[HSE06 on r²SCAN+rVV10 geometries] a free-standing (001) film of 2 cation layers cut from tetragonal (P42/nmc) ZrO2, indexed on a 3.6 × 3.6 × 5.2 Å cell, with 2 H2O taken up on each face per 26 Å² cell (remark: not checked against measurements; the film left that phase as it relaxed, and what it became depends on the search; sensitive to the arrangement of H): size of the vacuum-level shift from one face to the other = 0.00 eV